Computed values

Task: estimate the DFT-r2SCAN result for BiSbV2O8 [I-4] (remark: doubtful: the cell and its end members may not have kept one structure).
Answer: mixing energy relative to BiVO4 and SbVO4 in the I41/a structure 2.474 meV/atom